Calculated properties

| crystal | space group | system | functional | remark | result |
|---|---|---|---|---|---|
| Hf3NbN4 (hafnium niobium nitride) | R-3m, rhombohedral | (11-20) slab, 6.3 Å film | GGA-PBEsol | - | electron work function 3.38 eV |
| CaSnF6 | Fm-3m | (001) surface, 8.4 Å film | WC | doubtful: it includes the strain energy of another functional's geometry | E_surf 0.36 J m-2 |
| KTlO2 | R-3m | S substituting for O, 1 in 26 | r2SCAN+D3(BJ)-ATM | - | ΔE_sub 1.65 eV |
| Ni4Ag5 intermetallic | I4/mmm, tetragonal | - | SevenNet-l3i5 (machine-learned potential) | - | atomic volume 15.1 Å^3/atom |
| CaPtAl intermetallic | Pbcm, orthorhombic | (010) slab, 11.3 Å film | r²SCAN | - | nearest-neighbor distance averaged over all atoms 2.650 Å; vertical distance between the film's topmost and bottommost nuclei 10.27 Å; closest atom–atom distance 2.434 Å |
| Mg5LaAg4 intermetallic | P4/mmm, tetragonal | neutral Ag_i defect, 40-atom cell | r²SCAN | - | largest host-atom relaxation distance 0.938 Å |
| BaZnO2 | Pna21 | (100) surface, 15.8 Å film | HSE | - | calculated VBM–CBM gap 2.97 eV |
| CdNiF4 | - | (010) film, about 10 Å thick ({110} on the underlying tetragonal axes) | HSE | - | electron affinity 4.50 eV |
| ordered Zr0.375Ti0.625N | F222, orthorhombic | P_N defect (site 2 of 5), 1 in 16 | optB86b-vdW | doubtful: it includes the strain energy of another functional's geometry | ΔE_sub 3.82 eV |
| CaZrV2O8 (calcium zirconium vanadium oxide) | I-4m2, tetragonal | (100) slab, 7.0 Å film | r2SCAN+D3(BJ)-ATM | - | electron affinity 4.59 eV |
| BaCaGe | Pnma | (100) surface, 8.5 Å film | HSE | - | electron work function 3.56 eV |
| IrAu2Zn5 intermetallic | I4/mmm, tetragonal | (100) slab, 4.0 Å film | LDA | doubtful: the cells may differ in a second way, such as a distortion that only some of them made, so their differences needn't come from the stated change | electron work function 4.12 eV |